According to PET-OMat-S (machine-learned potential), AsP3S8Se8Tl4 [C2] has an average volume per atom of 29.8 Å³/atom.